First-principles data

At the diffusion Monte Carlo on cohesion (with LDA's fixed nodes) level, AlN [F-43m] shows a diffusion Monte Carlo cohesive energy of 5.78 eV per atom. In the lab, AlN (wurtzite, P63mc) shows a cohesive energy of 5.8 eV per atom.
At the diffusion Monte Carlo on cohesion (with LDA's fixed nodes) level, β-K3AlF6 [I4/m] shows a diffusion Monte Carlo cohesive energy of 4.593 eV per atom.
According to diffusion Monte Carlo on cohesion (with LDA's fixed nodes), weberite calcium pyroantimonate has a diffusion Monte Carlo cohesive energy of 5.02 eV per atom.
According to diffusion Monte Carlo on cohesion (with LDA's fixed nodes), CsBrF4 [Immm] has a diffusion Monte Carlo cohesive energy of 2.55 eV per atom.
At the diffusion Monte Carlo on cohesion (with LDA's fixed nodes) level, silicon monophosphide [#12] shows a diffusion Monte Carlo cohesive energy of 4.17 eV per atom.
At the diffusion Monte Carlo on cohesion (with LDA's fixed nodes) level, antifluorite dipotassium sulfide shows a diffusion Monte Carlo cohesive energy of 2.86 eV per atom. Measurements on K2S (Fm-3m) find a cohesive energy of 2.89 eV per atom (heats of formation).
According to diffusion Monte Carlo on cohesion (with LDA's fixed nodes), BaSeF [C2/m] has a diffusion Monte Carlo cohesive energy of 4.70 eV per atom.
According to diffusion Monte Carlo on cohesion (with LDA's fixed nodes), B1 magnesium monoxide has a diffusion Monte Carlo cohesive energy of 5.15 eV per atom. As measured, MgO (Fm-3m) has a cohesive energy of 1000 kJ/mol.
At the diffusion Monte Carlo on cohesion (with LDA's fixed nodes) level, BaZrTe₃ [#62] shows a diffusion Monte Carlo cohesive energy of 4.569 eV per atom.
According to diffusion Monte Carlo on cohesion (with LDA's fixed nodes), LiSiB [#186] has a diffusion Monte Carlo cohesive energy of 4.17 eV per atom.
At the diffusion Monte Carlo on cohesion (with LDA's fixed nodes) level, LiBeN [#14] shows a diffusion Monte Carlo cohesive energy of 4.28 eV per atom.
At the diffusion Monte Carlo on cohesion (with LDA's fixed nodes) level, CaMg₂As₂ [#164] shows a diffusion Monte Carlo cohesive energy of 3.29 eV per atom.
According to diffusion Monte Carlo on cohesion (with LDA's fixed nodes), ordered Ba₀.₇₅Sr₀.₂₅O [#38] has a diffusion Monte Carlo cohesive energy of 5.02 eV per atom.